Simulation summary

Crystal, Symmetry, Functional, Debye temperature from elastic wave velocities [K]
LiFeSe2, P63mc, SevenNet-0 (machine-learned potential), 243.3
HfV3SiC2, Cmcm, DFT (PBEsol), 540.8
Fe2Rh5Cu, I4/mmm, MACE-MPA-0 (machine-learned potential), 426.7
FeSc2Si2, Immm, r2SCAN meta-GGA, 606.8
CaSnS2, P4/mmm, PET-OMat-S (machine-learned potential), 323.7
KRb5Au2Br4, C2/m, HSE06 hybrid DFT, 119.8
WCu2Al, P4/mmm, DFT (PBEsol), 402.1
HfHgGa2, P4/mmm, r2SCAN meta-GGA, 235.3